DFT results

The (100) surface of Y4SiGeS2 (space group I-4m2) (5.6 Å film) was studied in optB88-vdW, where its calculated band gap equals 0.00 eV. AgCu2Al4 (space group R-3m) was studied in AM05, where its near-Fermi-level density of states (DOS, window half-width ≈ 0.4 eV) equals 0.292 states/eV per atom. Within HSE06 hybrid DFT, pyrite-type tin(IV) oxide (space group #205) is found to have a calculated band gap of 2.53 eV. Measurements on SnO2 (P42/mnm) find a band gap of 3.5 eV (n-type electrode). Sc2Se2Te (space group #71) was studied in PET-OMAD-S (machine-learned potential), where its bulk modulus B equals 42 GPa. the Ni3Sn-type Pt3U (10-10) surface (9.8 Å thick) was studied in r2SCAN meta-GGA (remark: doubtful: the cell isn't fully relaxed), where its surface energy per unit area equals 1.77 J/m². V_Ir^0 (site 4 of 4) in Ir9PtW2 (space group #123) (supercell of 48 atoms) was studied in r2SCAN meta-GGA, where its average outward displacement of the defect's nearest neighbors equals -0.031 Å and its maximum host-atom displacement Δr_max equals 0.116 Å. Within mBEEF, the O3Sr (100) surface (space group #41) (8.8 Å thick) is found to have an EA of 1.29 eV. Mg_Ta in 2H-tantalum disulphide (space group #194) (1 in every 8 substituted) was studied in r2SCAN+D3(BJ), where its lattice constant a equals 3.347 Å, its cell parameter along the c axis equals 12.06 Å, its mean dopant–neighbour distance over the 6 closest atoms equals 2.543 Å and its relative change in mean atomic volume equals 1.302 %. Within LAK, Sc3Al2As3Se3 (space group Pmm2) is found to have a ΔHf of -1.05 eV atom⁻¹. Y4ScSiTe5 (space group C2/m) was studied in rev-vdW-DF2, where its near-Fermi-level density of states (DOS, window half-width ≈ 0.4 eV) equals 0.257 states/eV per atom. C14 Laves phase Cu3Mg2Si was studied in HSE06 hybrid DFT, where its calculated band gap equals 0.00 eV. Within HSE06 hybrid DFT, a nanosheet of cobalt dibromide (space group #164) (layer count 2) is found to have a valence band maximum below the vacuum level of 7.41 eV.